Calculated properties

* AgTaHf [P4/nmm, #129]: HSE12 density of electronic states g(E) within roughly 0.2 eV on either side of the Fermi level 0.571 states/eV per atom